First-principles data

## O-transfer step from adsorbed MoOF to the Mo(110) surface, MoOF* → MoF* + O*
harmonic transition-state theory on optB88-vdW//rev-vdW-DF2 results
remark: the same calculation in rev-vdW-DF2 missed its lab check on barriers
200 °C forward rate constant, log10(k/s⁻¹): 5.8
300 °C forward rate constant, log10(k/s⁻¹): 7.0
400 °C forward rate constant, log10(k/s⁻¹): 7.9
common logarithm of the rate constant of the back reaction in s⁻¹ per site, at 300 °C and unit coverages: 5.8